1. CH2C(O)CHC(CH2)O* dissociation to CH2C(O)CHC(CH)O* + H* on CO/Ru(0001) with 3.9 CO species/nm², supercell area of 1.02 nm²: rev-vdW-DF2 (remark: this method missed its lab check on clean surfaces' barriers) E_TS − E_IS, with the adsorbed reactant as initial state 1.07 eV, activation barrier for the back reaction starting from separately adsorbed products 0.58 eV, ΔΔE_TS (covered − clean, each vs. gas phase) 0.23 eV
2. bare Pt(111), ordered monolayer of the thiol C4H10S (R-SH → RS* + ½ H2, R = butyl), 5 molecules per nm², 1 per cell: optB88-vdW on rev-vdW-DF2 geometries (remark: this kind of calculation missed its lab check; such changes were mostly too negative; noisy by about 0.05 eV) work function shift relative to the uncoated surface -2.33 eV
3. gas-phase protolysis Mo(N(CH3)2)4 + CH3OH → Mo(N(CH3)2)3(CH3O) + HN(CH3)2: ωB97X-D3(BJ) molar reaction entropy Δ_rS at T = 298 K and p = 1 bar 27.2 J/(mol K), change in zero-point energy on reaction 3.3 kJ mol⁻¹
4. bare Si(100), with buckled dimers (p(2×2)), Cl atom (bonded to Si) of intact adsorbed SiMe2Cl2, coverage 0.85 per nm²: HSE06 ΔSCF on r2SCAN+rVV10 geometries (remark: its lab check passed, but had no case like this; at best metastable, as a reacted form is lower) chlorine 2p3/2 ionisation energy referred to the adsorbate-free surface's vacuum level after calibration against a single measured line 205.70 eV
5. β-Si3N4(0001) with 6.0 NH2 and 6.0 NH per nm², band of the Si-N stretch of NH2 bonded to Si (mixed with the motion of the slab's own bonds; one mode per cell) at the reacting site after the step N-H* + SiMe3(NMe2) → N-SiMe2(NMe2)* + CH4, 1.5 nm² cell: DFT-PBEsol (remark: not checked against measurements; the product may have lower forms) per-cell infrared absorption intensity for light polarized normal to the surface 12 km/mol
6. free-standing (101) slab of nonpolar orthorhombic (Pbcn) HfO2 with 8 cation layers, 3 adsorbed H2O per face per 41 Å² surface unit cell, indices based on a 4.9 × 5.7 × 5.2 Å unit cell: r2SCAN+rVV10 (remark: not checked against measurements) total energy referenced to the bulk monoclinic (P21/c) crystal and isolated H2O molecules at T = 0 K 100.0 meV per cation, energy of the parent bulk crystal relative to the bulk monoclinic (P21/c) phase 120.4 meV per cation
7. monoclinic ZrO2 [P21/c], interstitial Fe: DD-RSH-CAM d_NN(Fe–O) at q = +4 1.78 Å, d_NN(Fe–O) at q = +3 1.82 Å, d_NN(Fe–O) at q = +2 1.96 Å, d_NN(Fe–O) at q = +1 1.97 Å, d_NN(Fe–O) at q = 0 1.96 Å, d_NN(Fe–O) at q = -2 1.97 Å
8. the reaction CH3CH2CHC* → CH3CHCHC* + H* on Co(0001): RPBE//rev-vdW-DF2 E_TS − E_IS, with the adsorbed reactant as initial state 0.95 eV
9. Σ33(118)[1-10] symmetric tilt GB in bcc W: RPBE (remark: the same calculation in r2SCAN missed its lab check) grain boundary energy per unit area 2.296 J m⁻²
10. clean Mo(110) surface, inhibitor layer of (dimethylamino)dimethyl(octyl)silane (bound by SiMe2(nOct)(NMe2) → SiC12H28N* + ½ H2), surface cell area 1.54 nm²: RPBE//r2SCAN+rVV10 (remark: r2SCAN+rVV10 missed its lab check on layers' densities and losses) saturation density of molecules, until sites are exhausted or further molecules bind over 1.7 eV more weakly than the first 2.0 molecules per nm²
11. amorphous InGaZnO4 of low density (5.24 g/cm³), O atom (bonded to 3 In and 1 Ga; 2.87 Å from the defect) at interstitial H (charge +1; as a hydroxyl; nearest metals In at 2.6 Å, In at 2.6 Å, In at 2.9 Å, Ga at 3.1 Å and In at 3.1 Å): DFT-r2SCAN (remark: not checked against measurements; a learned potential made the glass; without the cell's charged background, about 0.2 eV higher per unit of positive charge; with the core hole its sign may differ) initial-state contribution to the O 1s binding energy shift from the average over O atoms in the defect-free film 0.43 eV, change in the atom's initial-state O 1s binding energy on introducing the defect 0.02 eV
12. gaseous Cr(PF3)⁻, sextet, anion of: (trifluorophosphine)chromium: r2SCAN-D4//ωB97X-D3(BJ) electronic energy of the octet relative to the sextet 0.21 eV
13. gas-phase reaction [InH2(NEtMe)]2 → 2 InH2(NEtMe): ωB97M(2)//PBE0-D3(BJ) (remark: not checked against measurements) dissociation enthalpy ΔH at 298 K 206.0 kJ mol⁻¹
14. H2Se on bare alpha-Al2O3(0001), undissociated, 0.73 molecules/nm²: r2SCAN+rVV10 (remark: at best metastable, as a reacted form is lower in r2SCAN+rVV10) adsorption-induced deformation energy of the surface 0.29 eV, E_def(adsorbate) 0.02 eV, interaction term of the adsorption energy, with adsorbate and surface in their deformed geometries -1.27 eV, nonlocal dispersion contribution to the adsorption energy -0.17 eV, change in zero-point energy upon adsorption 0.07 eV, highest harmonic vibrational frequency of the adsorbate 2408 1/cm
15. ferroelectric Pca2_1 Hf0.5Zr0.5O2(001) film sandwiched between Mo(110) electrodes under short-circuit conditions, 8 cation planes thick, ordered alloy, bcc Mo strained to fit the film, abrupt single-domain model, polarization counted from cubic fluorite, with 1/6 O removed for each outermost cation at its top interface, polarized away from the top interface: r2SCAN+rVV10 (remark: not checked against measurements) out-of-plane zero-field polarization of the structure at the film center, relative to cubic fluorite 53.1 μC/cm², D-field in the middle of the film 52.4 μC/cm², mid-film ε_⊥ (vs. bulk clamped to the film's in-plane lattice) 0.0 %, mean out-of-plane polar shift between the cation and anion sublattices in the bulk 0.29 Å
16. gas-phase dissociative ionization e⁻ + MoO2(acac) → MoO(acac) + O⁺ + 2 e⁻, acac: acetylacetonato: PBE0-D3(BJ)//ωB97X-D3(BJ) (remark: not checked against measurements; a ground state's spin is unsure) reaction threshold energy from thermochemistry at 0 K 20.16 eV
17. reaction Rh(MeCp)* → Rh* + (MeCp)* on Rh(211): rev-vdW-DF2 (remark: this method missed its lab check) E_TS − E_IS, with the adsorbed reactant as initial state 0.48 eV
18. dissociation of H from adsorbed AlH2(N(CH3)3), leaving AlH(N(CH3)3)* with H* also adsorbed, at Ni(111): rev-vdW-DF2 d_TS(Al-H), breaking bond 2.04 Å, absolute value of the transition-state imaginary frequency, frozen slab 361 1/cm, transition-state net Bader charge of the adsorbate 1.14 e, ZPE correction to the forward barrier -0.05 eV
19. ferroelectric LiNbO3 [R3c], interstitial Ru: DFT-HSE06 (remark: the guest may have taken a host atom's site) d_NN(Ru–O) at q = +4 1.92 Å, d_NN(Ru–O) at q = +3 2.02 Å, d_NN(Ru–O) at q = +2 2.07 Å, d_NN(Ru–O) at q = +1 2.07 Å
20. amorphous SiO2 with 4.1 OH per nm², reaction toluidine → C7H8N* + H* (by N-H scission, opening one of the surface's Si-O bonds; toluidine = p-toluidine), 1.45 nm² cell: r2SCAN+rVV10 (remark: one patch of a glass that a learned potential made; the slab has a lower form) q_B(reacting Si, TS) from Bader charge analysis 3.31 e, q_B(reacting O, TS) from Bader charge analysis -1.54 e, q_B(reacting N, TS) from Bader charge analysis -1.46 e, q_B(reacting H, TS) from Bader charge analysis 0.59 e
21. the gas-phase dissociation Ru(NMe2)2 → Ru(NMe2) + NMe2: ωB97M-V//ωB97X-D3(BJ) (remark: not checked against measurements) BDE at 0 K 2.78 eV
22. cubic boron nitride, Co_B defect, using elemental reference phases for the atomic chemical potentials: DFT-HSE06 (remark: a hybrid suits this metal reservoir poorly; not checked against measurements) formation energy ΔE_f with the Fermi level at the center of the bandgap 5.91 eV, stable charge state q at midgap E_F -1 e, E_form at the VBM (q = +2) 5.65 eV, E_form at the VBM (q = +1) 5.66 eV, E_form at the VBM (q = 0) 6.66 eV, E_form at the VBM (q = -1) 8.80 eV
23. c-indium(III) oxide, Na_In defect, C2 site of the In sublattice, no net charge, 1x10^20 defects per cm^3: HSE06 (partly with r2SCAN force constants) + T-matrix and Boltzmann transport (remark: the same calculation in r2SCAN missed its lab check) ⟨τ_ph-def⁻¹⟩ at 0.5 THz (IFC perturbation only) 0.071 ns⁻¹, ⟨τ_ph-def⁻¹⟩ at 1 THz (IFC perturbation only) 1.2 ns⁻¹, ⟨τ_ph-def⁻¹⟩ at 1.5 THz (IFC perturbation only) 7.6 ns⁻¹, ⟨τ_ph-def⁻¹⟩ at 2 THz (IFC perturbation only) 34 ns⁻¹, ⟨τ_ph-def⁻¹⟩ at 3 THz (IFC perturbation only) 110 ns⁻¹, ⟨τ_ph-def⁻¹⟩ at 4 THz (IFC perturbation only) 99 ns⁻¹
24. the aqueous equilibrium [Cu(H2O)6]²⁺ + SO4²⁻ ⇌ [Cu(SO4)(H2O)5] + H2O, ligand, in any protonation state: sulfate: ωB97M-V/SMD//B3LYP-D4 with 12 explicit outer waters (remark: this method missed its lab check; the method's mean absolute error on like measurements is 1.8 log units) decadic logarithm of the complexation constant at 25 °C 4.8, standard molar Gibbs energy of reaction at 25 °C -27.3 kJ mol⁻¹